Calculated properties

crystal, system, theory, remark, "segregation energy at the most stable site, relative to the most stable site in bulk Ir (negative = bound) [eV]"
Mg-decorated Σ5 (210)[001] symmetric tilt GB in face-centred cubic Ir, 1.21 at/nm² of solute, r2SCAN meta-GGA, this method missed its lab check, -0.52